Computed values

Cu$_{2}$Co$_{3}$PtAl$_{2}$ in Pmmm was studied in DFT (PBEsol) (remark: doubtful: it relaxed to a cell whose proportions differ from the given one's by over 8%), where its net spin moment equals 0.41 μ_B/atom.
MgCdCo2Ni2In2 in P-4m2 (at 8 GPa) was studied in MS-PBEl, where its net spin moment equals 0.31 μ_B/atom.
CrSn$_{2}$O$_{6}$ in P4$_{2}$/mnm (under uniaxial strain of -1.6% in the [110] direction) was studied in DFT-LDA, where its net spin moment equals 0.22 μ_B/atom.
Within DFT-LDA, Hf$_{2}$FeCo in P4/mmm is found to have a net spin moment of 0.09 μ_B/atom.
Within vdW-DF-C09, MnIr$_{3}$Al$_{2}$ in P-3m1 (15 GPa) is found to have a net spin moment of 0.67 μ_B/atom.
MnPt2Al in Cmmm (+1% biaxial strain in the (010) plane) was studied in DFT (PBEsol) (remark: not the ground state), where its net spin moment equals 1.03 μ_B/atom.
Within DFT-LDA, FePt$_{3}$ in I4/mmm (remark: not the ground state) is found to have a net spin moment of 0.00 μ_B/atom. When FePt3 (disordered fcc, Fm-3m) is measured, the saturation moment per atom is 1 μB (disordered by cold working, low temperature).
KErO$_{2}$ in R-3m (+1.6% [0001] uniaxial strain, lateral dimensions fixed) was studied in DFT (r2SCAN), where its net spin moment equals 0.75 μ_B/atom.
Within r2SCAN+rVV10, Sc$_{2}$CoVO$_{6}$ in R3 is found to have a net spin moment of 0.40 μ_B/atom.
AcRuCoO$_{6}$ in P312 (-2% biaxial strain parallel to (10-10)) was studied in DFT (r2SCAN), where its net spin moment equals 0.22 μ_B/atom.
Within HISS, FeAl in Pm-3m (+1% uniaxial strain along [110]) (remark: doubtful: the cells may be in different spin or electronic states, so their differences needn't come from the stated change) is found to have a net spin moment of 0.97 μ_B/atom.
V$_{2}$AlO$_{6}$ in C2/m (in the unit cell of V$_{2}$InO$_{6}$) was studied in DFT (r2SCAN), where its net spin moment equals 0.11 μ_B/atom.
Within DFT (r2SCAN), ZrRuMnAl in F-43m (under uniaxial strain of -1.6% in the [001] direction) is found to have a net spin moment of 0.84 μ_B/atom.
Within DFT (PBEsol), BaFeCoO$_{6}$ in P312 (1.5 GPa) is found to have a net spin moment of 0.54 μ_B/atom.
Within HSE03, Cs$_{3}$FeO$_{4}$ in I4/mmm is found to have a net spin moment of 0.62 μ_B/atom.
Zn$_{2}$GeVAs$_{4}$ in I-42m was studied in hybrid DFT (HSE06) (remark: not the ground state), where its net spin moment equals 0.12 μ_B/atom.